H impurity in the coherent twin boundary (Σ3 [1-10](111) symmetric tilt) of FCC Rh, 1.33 solute atoms/nm² by RPBE (remark: the same calculation in r2SCAN missed its lab check; the solute's site lies off the boundary plane) => impurity segregation energy at its preferred segregation site, relative to its preferred site in bulk rhodium (negative if bound) 0.01 eV